Calculations on Ba3Fe2O5 (Immm, #71) with r2SCAN+U yield a magnetic moment of 0.0 μB/atom.

Calculations on Ni2CrO5 (I4_1/amd, #141) with r2SCAN+U yield a largest altermagnetic splitting of 0.29 eV, a mean altermagnetic splitting of 0.065 eV and a lead of the best altermagnetic order over the best other of 32.3 meV per magnetic atom.

Calculations on Cs2SbI6 (Fm-3m, #225) with r2SCAN yield a volume of 46 Å³/atom.

With r2SCAN, we obtain for Li2PdO2 (Immm) a calculated band gap of 1.6 eV.

Calculations on LiFe2NbO6 (R3, #146) with r2SCAN+U yield a density of 4.89 g/cm³ and an energy above competing phases of 39 meV/atom.

Calculations on OsBe2 (P6_3/mmc, #194) with PBE yield a formation energy of -0.3 eV/atom.

With r2SCAN+U, we obtain for Rb2VO3 (Cmcm, #63) (remark: the magnetic order is undecided) a magnetic moment of 0.2 μB/atom.

Calculations on CsNaCoI4 (I-4, #82) with r2SCAN+rVV10 yield a density of 4.00 g/cm³, an energy above competing phases of 43 meV/atom and a cohesive energy of 2.83 eV/atom.

With r2SCAN, we obtain for Ga4AlAs5 (I-4m2, #119) a magnetic moment of 0.0 μB/atom.

With r2SCAN, we obtain for LaOs4B4 (P42/n) a calculated band gap of 0.0 eV.

With PBEsol+U+V, we obtain for alpha-Fe2O3 (element: Fe) a mean U by linear response of 6.19 eV, a mean V to the ligands by linear response of 1.07 eV and a d share of the valence-band top by PBEsol+U+V of 16 %.

Calculations on NiPd3Zn (Cmmm, #65) with r2SCAN (remark: the magnetic order is undecided) yield a magnetic moment of 0.3 μB/atom.

Calculations on Ni2GeSi (P2_1/m, #11) with PBE yield a magnetic moment of 0.0 μB/atom.

With HSE06, we obtain for MoOCl4 (I4, #79) a calculated band gap of 2.2 eV.

Calculations on Sr3Cu2Zn2P4 (P-3m1) with r2SCAN+rVV10 yield a density of 4.78 g/cm³, an energy above competing phases of -1 meV/atom and a cohesive energy of 3.78 eV/atom.

With HSE06, we obtain for Bi3SBr7 (P3m1, #156) a calculated least direct gap of 3.15 eV.